DFT results

DFT-LDA gives Sn3Si2C3 in P3m1 an electronic density of states near the Fermi level (within about 0.2 eV) of 0.188 states/eV per atom.